Computed values

NiFe2Se4 (#12), -0.75% biaxial strain in the (001) plane by r²SCAN => N(E) within ~0.2 eV of E_F 0.588 states/eV per atom, spin polarization near E_F 11.97 %, largest atomic spin magnetic moment 3.022 Bohr magnetons, elastic strain energy 0.860 meV atom⁻¹, direction-averaged in-plane stress σ_ip (positive for tension) -0.994 GPa